DFT results

Calculations on the CsCl-type NiAl(110)/12.1 N atoms per nm²/CsCl-type NiAl(110) junction (lower layer first, close-packed rows parallel) with r2SCAN + Landauer transport (remark: this method missed its lab check on sharp joins of pure metals; an idealized interface; it has moments that may be an artifact; a lower structure may exist) yield a specific resistance of one spin channel alone (spin up) of 6.54 fΩ m² and a specific resistance of one spin channel alone (spin down) of 7.41 fΩ m².
Calculations on gaseous TaCl4 (10 Pa mixed with 100 Pa of N2) with unimolecular rate theory on r2SCAN-D4//PBE0-D3(BJ) (remark: the same calculation in ωB97M-V missed its lab check on main-group rates; a ground state's spin is unsure) yield a log10 of an upper bound on the total one-step unimolecular decomposition rate in s⁻¹ (100 °C) of -44.3, a log10 of an upper bound on the total one-step unimolecular decomposition rate in s⁻¹ (200 °C) of -31.5, a log10 of an upper bound on the total one-step unimolecular decomposition rate in s⁻¹ (300 °C) of -23.2 and a log10 of an upper bound on the total one-step unimolecular decomposition rate in s⁻¹ (400 °C) of -17.5.
Calculations on the reaction Si-H* + aniline → Si-NHPh* + H2 on α-cristobalite SiO2(101) surface with 4.9 Si-H groups per nm² (1.63 nm² surface unit cell, gas-phase pressure of 10 Pa) with transition-state theory on ωB97M-V//r2SCAN+rVV10 (remark: r2SCAN+rVV10 missed its lab check on sticking probabilities) yield a log10 of the net rate per site in s⁻¹, ignoring competing reactions (150 °C) of -17.9, a log10 of the net rate per site in s⁻¹, ignoring competing reactions (250 °C) of -14.6, a log10 of the net rate per site in s⁻¹, ignoring competing reactions (350 °C) of -12.3 and a log10 of the net rate per site in s⁻¹, ignoring competing reactions (450 °C) of -10.7.
With DFT-PBEsol, we obtain for randomly placed Si atoms on Zr sites in ZrSi in #63 (Zr-site fraction 12%, overall site fraction 6.2/100) (remark: many defects may have changed form on relaxing; not fully relaxed) a typical distance from Zr to the nearest Zr of 3.33 Å, a typical distance from Zr to the nearest Si of 2.70 Å and a typical distance from Si to the nearest Si of 2.40 Å.